Within DFT (r2SCAN), a (0001)-oriented Ti$_{3}$Os$_{2}$C$_{2}$ surface in R$\bar{3}$m, No. 166 is found to have a work function of 4.84 eV.